{"formula": "amorphous multicomponent oxide with In, Ga and Zn cations in a mole ratio of 1:1:4", "case": "Zn atom (neighbours O at 1.99, 2.00, 2.07 and 2.16 Å; H at 1.87 Å; nearest metal Zn at 2.99 Å; 1.87 Å from the defect) at an O vacancy holding two H (charge +1; as two H on metals; the missing O was bonded to 2 In and 2 Zn; nearest metals Zn at 2.0 Å, In at 2.0 Å, Zn at 2.2 Å, In at 2.9 Å and Ga at 3.0 Å)", "xc": "r2SCAN meta-GGA", "remark": "a learned potential made the glass; the structure isn't a minimum in HSE06; the isotropic part lacks core polarization; this form is never the stable one in HSE06", "isotropic ⁶⁷Zn hyperfine coupling [MHz]": -16.7, "principal ⁶⁷Zn hyperfine value (smallest in size) [MHz]": -5.6, "principal ⁶⁷Zn hyperfine value (middle in size) [MHz]": -18.8, "principal ⁶⁷Zn hyperfine value (largest in size) [MHz]": -25.7}
{"formula": "amorphous InGaZnO4 of low density (5.24 g/cm³)", "case": "Zn atom (neighbours O at 1.86, 1.91, 2.02 and 2.24 Å; nearest metal Zn at 2.73 Å; 2.26 Å from the defect) at an O vacancy (charge +1; the missing O was bonded to 2 In and 2 Zn; nearest metals In at 1.8 Å, In at 2.1 Å, Zn at 2.2 Å, Zn at 2.3 Å and Ga at 3.4 Å)", "xc": "HSE06 on r2SCAN geometries", "remark": "not checked against measurements; a learned potential made the glass; the isotropic part lacks core polarization; this form is never the stable one in HSE06", "isotropic ⁶⁷Zn hyperfine coupling [MHz]": -5.9, "principal ⁶⁷Zn hyperfine value (smallest in size) [MHz]": -3.6, "principal ⁶⁷Zn hyperfine value (middle in size) [MHz]": -5.6, "principal ⁶⁷Zn hyperfine value (largest in size) [MHz]": -8.4}
{"formula": "amorphous gallium-zinc oxide (1:5 Ga:Zn)", "case": "Zn atom (neighbours O at 1.95, 2.00 and 2.03 Å; nearest metal Zn at 2.76 Å; 1.91 Å from the defect) with the most spin in its sphere at an O vacancy (charge +1; the missing O was bonded to 4 Zn; nearest metals Zn at 1.8 Å, Zn at 1.9 Å, Zn at 2.4 Å, Zn at 3.0 Å and Zn at 3.1 Å)", "xc": "LAK on r2SCAN geometries", "remark": "not checked against measurements; a learned potential made the glass; the isotropic part lacks core polarization; this form is never the stable one in HSE06", "isotropic ⁶⁷Zn hyperfine coupling [MHz]": 318, "principal ⁶⁷Zn hyperfine value (smallest in size) [MHz]": 306, "principal ⁶⁷Zn hyperfine value (middle in size) [MHz]": 307, "principal ⁶⁷Zn hyperfine value (largest in size) [MHz]": 340}
{"formula": "amorphous Ga-Zn oxide (Ga:Zn = 1:2)", "case": "Zn atom (neighbours O at 1.91, 1.96, 1.99 and 2.03 Å; nearest metal Zn at 2.94 Å; 4.34 Å from the defect) at an O vacancy (charge +1; the missing O was bonded to 1 Ga and 3 Zn; nearest metals Ga at 2.0 Å, Zn at 2.2 Å, Zn at 2.3 Å, Zn at 2.7 Å and Zn at 3.3 Å)", "xc": "HSE06 on r2SCAN geometries", "remark": "not checked against measurements; a learned potential made the glass; the isotropic part lacks core polarization; this form is never the stable one in HSE06", "isotropic ⁶⁷Zn hyperfine coupling [MHz]": 10.0, "principal ⁶⁷Zn hyperfine value (smallest in size) [MHz]": 9.2, "principal ⁶⁷Zn hyperfine value (middle in size) [MHz]": 9.6, "principal ⁶⁷Zn hyperfine value (largest in size) [MHz]": 11.1}